[r2SCAN meta-GGA] Ba2ScInS5 (Cmc21): refractive indices for light polarised (along a) = 2.409, refractive indices for light polarised (along b) = 2.333, refractive indices for light polarised (along c) = 2.317
[HSE06 hybrid DFT] rock-salt LaP (No. 225), La 3d5/2 photoelectron line (remark: The crystal has few states at the Fermi level, so the lifted electron may raise that level in the supercell, and the energy with it. In r2SCAN such crystals' lines lay up to 0.8 eV above those with the electron taken out): binding energy from the Fermi level = 826.73 eV